First-principles data

compound  space group  case  method  volume [Å³ per atom]
CrRh  Pmma  at 4 GPa  DFT-PBEsol  12.2